DFT results

At the r²SCAN+rVV10 level, an O vacancy near the interface between amorphous SiO2 and monolayer MoS2, SiO2 on top (2.5 Å into the amorphous SiO2 from interface 1, total charge 0, reaction: among the atoms of Si-Si + a free H atom, a step that breaks S-H and Si-Si and forms Si-O and Si-H) (remark: one path at one site in one model; the start was held apart, and is no minimum; may include a change elsewhere in the stack; not checked against measurements) shows an energy of the initial state relative to the neutral site alone and a free H atom of -0.63 eV.
According to r²SCAN+rVV10, an O vacancy near the interface of the (001) face of monoclinic HfO2 on amorphous SiO2 (6.0 Å into the amorphous SiO2 from interface 1, total charge 0, reaction: Si-Si + a free H atom → Si• + H-Si, or a bridge of H) (remark: one path at one site in one model; not checked against measurements) has an energy of the initial state relative to the neutral site alone and a free H atom of -0.14 eV, an energy of the transition state relative to the neutral site alone and a free H atom of -0.09 eV and an energy of the final state relative to the neutral site alone and a free H atom of -0.83 eV.